Calculated properties

crystal	space group	case	method	remark	result
Mg6SbAsN2	No. 51	-	derived from a search for surface states (r²SCAN+rVV10)	may differ on a face or cut of like energy	semi-local surface gap normalised to the bulk value, Eg,surf/Eg,bulk 76 %
Ca2U2O7	Fd-3m	-	r²SCAN	-	calculated density 6.65 g/cc; energy relative to competing phases 97 meV atom⁻¹; E_coh per atom 6.65 eV atom⁻¹
Al3SbP2	No. 115	-	r²SCAN+rVV10	-	ΔHf -0.50 eV atom⁻¹
Ca2La2NiO6(O2)	No. 14	-	r²SCAN	-	V/N 12.8 Å³/atom
CuAlSi2P4	No. 82	-	HSE	-	calculated minimum vertical gap between the valence and conduction bands 1.63 eV
CaLaAlO4	No. 107	-	HSEsol	-	ΔHf -3.40 eV atom⁻¹
TiAl3-type VPt3	-	(114) surface	r²SCAN	-	specific surface energy 2.14 J/m^2
L1₂-ordered Pd3Ag	-	-	r²SCAN	-	G 49 GPa; E-modulus 133 GPa